DFT results

The reaction Ru(tmm)(CO)3 → Ru(tmm)(CO)2* + CO (Ru(tmm)(CO)3 = tricarbonyl(trimethylenemethane)ruthenium) on NH2-functionalized α-cristobalite SiO2(101) (4.9 groups nm⁻²) (A = 1.63 nm², P = 10 Pa) was studied in transition-state theory on HSE06-D3(BJ)//r²SCAN+rVV10 (remark: r2SCAN+rVV10 missed its lab check on sticking probabilities; a lower path may exist; the slab has a lower form; the surface is metastable, as it has a lower form), where its log10 of the net rate per site in s⁻¹, ignoring competing reactions (150 °C) equals -13.0, its log10 of the net rate per site in s⁻¹, ignoring competing reactions (250 °C) equals -10.5, its log10 of the net rate per site in s⁻¹, ignoring competing reactions (350 °C) equals -8.8 and its log10 of the net rate per site in s⁻¹, ignoring competing reactions (450 °C) equals -7.5.
Within transition-state theory on rev-vdW-DF2//r²SCAN+rVV10, the reaction C4H7O* → C4H6O + H* at a full inhibitor layer of butanal (bound by butanal → C4H7O* + ½ H2; 5.4 per nm²) on Pt (111), bare (1.67 nm² periodic slab model) (remark: r2SCAN+rVV10 missed its lab check on layers' densities and losses; other bonds change too; the loss may only thin the layer; the reference surface relaxed to a lower form) is found to have a log10 of the net rate per site in s⁻¹, ignoring competing reactions (150 °C) of -1.2, a log10 of the net rate per site in s⁻¹, ignoring competing reactions (250 °C) of 2.6, a log10 of the net rate per site in s⁻¹, ignoring competing reactions (350 °C) of 5.0 and a log10 of the net rate per site in s⁻¹, ignoring competing reactions (450 °C) of 6.4.
Within transition-state theory on r²SCAN+rVV10, the reaction [C6H6N]* + Hf(OiPr)4 → OiPr* + [C6H6N]Hf(OiPr)3 (Hf(OiPr)4 = tetraisopropoxohafnium) at a full inhibitor layer of aniline (bound by aniline → C6H6N* + ½ H2; 5.4 per nm²) on Cu (111), bare (A = 1.48 nm², P = 10 Pa) (remark: not checked against measurements; a surface atom is drawn up, over an unknown barrier; an inhibitor lifts off the surface, over an unknown barrier; an unconfirmed saddle; the product can fall back, so it assumes a further step that takes 1 s; with estimated vibrations) is found to have a log10 of the net rate per site in s⁻¹, ignoring competing reactions (150 °C) of -28.3.
Within transition-state theory on optB88-vdW//r²SCAN+rVV10, the reaction Zr(NMe2)4 → Zr(NMe2)3* + NMe2* (Zr(NMe2)4 = tetrakis(dimethylamido)zirconium) at a full inhibitor layer of butanethiol (bound by BuSH → C4H9S* + ½ H2; 6.1 per nm²), less one molecule per cell, on W (110), bare (A = 1.48 nm², P = 10 Pa) (remark: not checked against measurements; a surface atom is drawn up, over an unknown barrier; from a constrained structure, not a true saddle; the final products' energy is unknown; the reference layer relaxed to a lower form; with estimated vibrations) is found to have a log10 of the net rate per site in s⁻¹, ignoring competing reactions (150 °C) of -61.0, a log10 of the net rate per site in s⁻¹, ignoring competing reactions (250 °C) of -50.6 and a log10 of the net rate per site in s⁻¹, ignoring competing reactions (350 °C) of -43.5.
Within transition-state theory on rev-vdW-DF2//r²SCAN+rVV10, the reaction [C4H9S]* + InCp → C5H5* + [C4H9S]In (InCp = (cyclopentadienyl)indium) at a full inhibitor layer of butanethiol (bound by BuSH → C4H9S* + ½ H2; 5.6 per nm²) on bare TiN(100) (1.78 nm² cell, gas at 10 Pa) (remark: not checked against measurements; from a constrained structure, not a true saddle; the final products' energy is unknown; the reference layer relaxed to a lower form; with estimated vibrations) is found to have a log10 of the net rate per site in s⁻¹, ignoring competing reactions (150 °C) of -41.9, a log10 of the net rate per site in s⁻¹, ignoring competing reactions (250 °C) of -33.9 and a log10 of the net rate per site in s⁻¹, ignoring competing reactions (350 °C) of -28.3.
Within transition-state theory on optB88-vdW//r²SCAN+rVV10, the reaction GaCl3 → GaCl2* + Cl* at a full inhibitor layer of (dimethylamino)trimethylsilane (bound by SiMe3(NMe2) + H* → SiC3H9* + C2H7N; 2.5 per nm²) on amorphous HfO2 film surface with an areal OH density of 6.7/nm² (A = 1.19 nm², P = 10 Pa) (remark: not checked against measurements; one patch of a glass that a learned potential made; the product can fall back, so it assumes a further step that takes 1 s; with estimated vibrations) is found to have a log10 of the net rate per site in s⁻¹, ignoring competing reactions (150 °C) of -15.8, a log10 of the net rate per site in s⁻¹, ignoring competing reactions (250 °C) of -12.6 and a log10 of the net rate per site in s⁻¹, ignoring competing reactions (350 °C) of -10.7.
The reaction O-[C6H11]* + Ru(EtCp)2 → O-Ru(EtCp)* + [C6H11]EtCp (Ru(EtCp)2 = bis(ethylcyclopentadienyl)ruthenium) at a full inhibitor layer of 3-hexyne (bound by hexyne + H* → C6H11*; 2.7 per nm²), less one molecule per cell, on native oxide of molybdenum, modeled as amorphous MoO3 with 4.1 OH per nm² (A = 1.46 nm², P = 10 Pa) was studied in transition-state theory on optB88-vdW//r²SCAN+rVV10 (remark: not checked against measurements; one patch of a glass that a learned potential made; with estimated vibrations), where its log10 of the net rate per site in s⁻¹, ignoring competing reactions (150 °C) equals -31.6, its log10 of the net rate per site in s⁻¹, ignoring competing reactions (250 °C) equals -25.8 and its log10 of the net rate per site in s⁻¹, ignoring competing reactions (350 °C) equals -21.8.
The reaction Si-H* + Ru(dmbd)(CO)3 → Si-Ru(CO)3(dmbd·H)* (Ru(dmbd)(CO)3 = tricarbonyl(2,3-dimethylbutadiene)ruthenium) on 2×1 reconstruction of Si(100) with one OH and one H coadsorbed on each dimer and OH at the same end of every dimer in a row (A = 1.18 nm², P = 10 Pa) was studied in transition-state theory on optB88-vdW//r²SCAN+rVV10 (remark: r2SCAN+rVV10 missed its lab check on sticking probabilities; the product can fall back, so it assumes a further step that takes 1 s; the saddle may be that of another motion; with estimated vibrations), where its log10 of the net rate per site in s⁻¹, ignoring competing reactions (150 °C) equals -10.4, its log10 of the net rate per site in s⁻¹, ignoring competing reactions (250 °C) equals -11.4, its log10 of the net rate per site in s⁻¹, ignoring competing reactions (350 °C) equals -12.0 and its log10 of the net rate per site in s⁻¹, ignoring competing reactions (450 °C) equals -12.4.